First-principles data

Crystal, Case, Theory, Remark, Cu 2p3/2 XPS peak position on a Fermi-referenced binding-energy scale calibrated with one measured line [eV], Cu 2p3/2 BE shift from the substrate signal [eV], Initial-state term of ΔE_B(Cu 2p3/2) relative to the substrate line [eV], Final-state contribution to the Cu 2p3/2 core-level shift relative to the substrate peak [eV]
clean (111) surface of copper, "surface Cu atom (bonded to 9 Cu, and to C of the adsorbate; 0.2 Å above the adsorbate-free surface's top heavy atom; one of 2 alike) beside the adsorbed product of the step Mo(CO)6 → Mo(CO)5* + CO*, surface coverage 1.14 nm⁻²", r²SCAN ΔSCF on r²SCAN+rVV10 geometries, "its lab check passed, but had no case like this; the product may have lower forms", 932.65, -0.15, -0.22, 0.07